{"formula": "Li4AgF5", "sg": "R-3m, no. 166", "xc": "r2SCAN", "magnetic moment [μB per atom]": 0.00}